First-principles data

C2N4O4S3 (C2/c), pressurized to 4.5 GPa by optB88-vdW => calculated energy gap 1.57 eV
Mg2FeO4 (Cmmm), 120° spiral spin structure by DFT (PBEsol) (remark: doubtful: the smearing may have much effect on the result) => total energy with respect to the ferromagnetically initialised state -0.996 meV per Fe atom
scheelite-type calcium molybdate, pressurized to 8 GPa by hybrid DFT (HSE06) => volume strain εV -8.048 %
lead(II,IV) oxide (Pbam), (001) biaxial strain, ε = -0.5% by hybrid DFT (HSE06) => calculated minimum vertical band gap 2.640 eV, mh* (harmonic average over directions) 0.634 m₀, strain-induced change in total energy 0.200 meV/atom, mean biaxial stress (tension positive) -0.369 GPa
cinnabar (mercuric sulfide) (P3221) by DFT (r2SCAN) => calculated minimum vertical band gap 1.743 eV [experimental value: band gap 2.1 eV (cinnabar (alpha), direct)]
Zr8W (I4/mmm) by DFT (PBEsol) => crystal density 7.954 g/cm3, average nearest-neighbour interatomic distance 2.932 angstrom, length of lattice vector a 10.68 angstrom, c-axis lattice parameter 3.344 angstrom, average Zr-site bond length (first coordination sphere) 3.174 angstrom
hexagonal tungsten(VI) oxide (P6/mmm), +3.38% shear deformation between [1-100] and [0001] by PET-OMat-S (machine-learned potential) => strain-induced change in total energy 3.271 meV/atom, shear stress component 1.986 GPa
KNaAl2Ge2 (P4mm) by PET-OMAD-S (machine-learned potential) => bulk modulus 24 GPa